{"formula": "intermetallic MgCu5", "sg": "C2/m, monoclinic", "case": "(100) face, 11.6 Å film", "xc": "HSEsol", "density of states within about 0.2 eV of the Fermi energy [states/eV per atom]": 0.285}
{"formula": "intermetallic RuRh3Co2", "sg": "P3m1, trigonal", "case": "(11-20) face, 5.3 Å film", "xc": "r2SCAN meta-GGA", "density of states within about 0.2 eV of the Fermi energy [states/eV per atom]": 1.153, "degree of spin polarisation around E_F [%]": -19.47, "maximum site-projected spin moment [μB]": 2.205}
{"formula": "intermetallic VSn2", "sg": "P6_422, hexagonal", "xc": "r2SCAN meta-GGA", "density of states within about 0.2 eV of the Fermi energy [states/eV per atom]": 0.240, "degree of spin polarisation around E_F [%]": -88.63, "maximum site-projected spin moment [μB]": 1.248}
{"formula": "BaMg2Si2", "sg": "I4/mmm", "case": "(100) surface, 11.5 Å film", "xc": "r2SCAN meta-GGA", "remark": "doubtful", "density of states within about 0.2 eV of the Fermi energy [states/eV per atom]": 0.338}
{"formula": "intermetallic Hf2Zr7", "sg": "P-62m, hexagonal", "xc": "r2SCAN meta-GGA", "density of states within about 0.2 eV of the Fermi energy [states/eV per atom]": 1.020}
{"formula": "BaZnGa", "sg": "P63/mmc", "case": "(11-20) surface, 4.4 Å film", "xc": "rev-vdW-DF2", "density of states within about 0.2 eV of the Fermi energy [states/eV per atom]": 1.266}
{"formula": "YGeS", "sg": "P4/nmm, tetragonal", "case": "(101) face, 10.3 Å film", "xc": "DFT (PBEsol)", "remark": "doubtful", "density of states within about 0.2 eV of the Fermi energy [states/eV per atom]": 0.201}
{"formula": "LaPt3Sb (lanthanum platinum antimonide)", "sg": "I4mm, tetragonal", "xc": "DFT (PBEsol)", "density of states within about 0.2 eV of the Fermi energy [states/eV per atom]": 0.505, "G_H [GPa]": 44.43, "Young's modulus (Voigt–Reuss–Hill average) [GPa]": 120.7, "elastic tensor component C11 [GPa]": 176.2, "elastic tensor component C12 [GPa]": 115.7, "elastic tensor component C13 [GPa]": 119.1}
{"formula": "MoIr5", "sg": "C2/m", "case": "(110) surface, 10.4 Å film", "xc": "rev-vdW-DF2", "density of states within about 0.2 eV of the Fermi energy [states/eV per atom]": 1.037}
{"formula": "MgAgSn", "sg": "F-43m", "case": "(110) surface, 9.1 Å film", "xc": "DFT-LDA", "density of states within about 0.2 eV of the Fermi energy [states/eV per atom]": 0.581}
{"formula": "intermetallic CaPtGa", "sg": "P-6m2, hexagonal", "case": "(11-20) face, 4.3 Å film", "xc": "r2SCAN meta-GGA", "remark": "doubtful", "density of states within about 0.2 eV of the Fermi energy [states/eV per atom]": 0.512}
{"formula": "VPd2Au2", "sg": "I4/mmm", "case": "(110) surface, 5.9 Å film", "xc": "MS-B86bl", "density of states within about 0.2 eV of the Fermi energy [states/eV per atom]": 0.876}
{"formula": "Hf2TiMoN2 (hafnium titanium molybdenum nitride)", "sg": "Amm2, orthorhombic", "xc": "r2SCAN meta-GGA", "density of states within about 0.2 eV of the Fermi energy [states/eV per atom]": 0.487}
{"formula": "intermetallic Mg2Pd5Al", "sg": "Pbam, orthorhombic", "case": "(100) face, 5.4 Å film", "xc": "DFT (PBEsol)", "density of states within about 0.2 eV of the Fermi energy [states/eV per atom]": 0.392}
{"formula": "intermetallic YbCuBi", "sg": "P6_3mc, hexagonal", "case": "(10-10) face, 7.9 Å film", "xc": "DFT (PBEsol)", "density of states within about 0.2 eV of the Fermi energy [states/eV per atom]": 3.060}
{"formula": "AuBi2Sb", "sg": "R-3m", "case": "(11-20) surface, 10.7 Å film", "xc": "optB86b-vdW", "remark": "doubtful", "density of states within about 0.2 eV of the Fermi energy [states/eV per atom]": 0.434}
{"formula": "intermetallic Al2Cu", "sg": "P2_1/m, monoclinic", "xc": "DFT-LDA", "density of states within about 0.2 eV of the Fermi energy [states/eV per atom]": 0.303}
{"formula": "Mn3Al2B2 (manganese aluminum boride)", "sg": "Cmmm, orthorhombic", "case": "(100) face, 4.3 Å film", "xc": "HSE06 hybrid DFT", "density of states within about 0.2 eV of the Fermi energy [states/eV per atom]": 0.254, "degree of spin polarisation around E_F [%]": 33.72, "maximum site-projected spin moment [μB]": 4.266}
{"formula": "Ta2Fe3Co", "case": "(10-10) film, about 12 Å thick (on the ordered crystal's own axes), with Mo for the outermost Fe", "xc": "HSE06 hybrid DFT", "density of states within about 0.2 eV of the Fermi energy [states/eV per atom]": 0.492, "degree of spin polarisation around E_F [%]": 18.33, "maximum site-projected spin moment [μB]": 3.097}
{"formula": "intermetallic FeNi5", "sg": "Cmmm, orthorhombic", "case": "(010) face, 10.4 Å film", "xc": "HSE06 hybrid DFT", "remark": "doubtful: the run may have ended in a false, metastable or unconverged electronic or spin state", "density of states within about 0.2 eV of the Fermi energy [states/eV per atom]": 0.329, "degree of spin polarisation around E_F [%]": -16.37, "maximum site-projected spin moment [μB]": 3.406}
{"formula": "YScGa", "sg": "Pnma", "case": "(001) surface, 8.2 Å film", "xc": "r2SCAN meta-GGA", "density of states within about 0.2 eV of the Fermi energy [states/eV per atom]": 1.101}
{"formula": "intermetallic Y4RuNi3", "sg": "P4/mmm, tetragonal", "case": "(110) face, 4.7 Å film", "xc": "SOGGA", "density of states within about 0.2 eV of the Fermi energy [states/eV per atom]": 0.856}
{"formula": "intermetallic Sc2Cu2Sn", "sg": "P4/mbm, tetragonal", "case": "(100) face, 3.5 Å film", "xc": "DFT-LDA", "density of states within about 0.2 eV of the Fermi energy [states/eV per atom]": 1.012}
{"formula": "intermetallic Zr3Ir2AuAl3", "sg": "P-62m, hexagonal", "xc": "BEEF-vdW", "density of states within about 0.2 eV of the Fermi energy [states/eV per atom]": 0.322}